With DFT (r2SCAN), we obtain for orthorhombic I<sub>3</sub>LaSe<sub>2</sub>Sn<sub>2</sub> in Cmcm a net magnetic moment of 0.00 μB/atom.

Calculations on monoclinic CaF<sub>8</sub>LiNaZr in C2 with hybrid DFT (HSE06) yield a net magnetic moment of 0.00 μB/atom.

With hybrid DFT (HSE06), we obtain for monoclinic sodium titanium oxide Na<sub>2</sub>Ti<sub>3</sub>O<sub>7</sub> in P2<sub>1</sub>/m a net magnetic moment of 0.00 μB/atom.

Calculations on NaCaSiTe3 in C2/m with DFT (r2SCAN) yield a net magnetic moment of 0.00 μB/atom.